Computed values

formula	symmetry	method	K_0 [GPa]
AgGaSe2O8	C2/m	GGA-PBEsol	45
In3GaSb2As2	No. 38	PET-MAD-S 1.6 (machine-learned potential)	47